DFT results

Q: What does r²SCAN molecular dynamics give for one impact of a neutral 25 eV Br atom on β-Si3N4(0001), bare and reconstructed (incidence: normal, impact parameters: 1.78 Å (N, 0.8 Å deep) and 0.46 Å (Si, 1.9 Å deep), slab temperature: 0 K, depth origin: topmost host atom, positive downward) (remark: one trajectory, not a mean)?
A: The E_kin,proj(t = 54.4 fs) is 1.16 eV, the E_kin,proj(t = 95.7 fs) is 1.03 eV, the E_kin,proj(t = 193.9 fs) is 4.01 eV, the E_kin,proj(t = 309.4 fs) is 2.44 eV, the E_kin,proj(t = 443.6 fs) is 1.81 eV and the E_kin,proj(t = 575.5 fs) is 0.27 eV.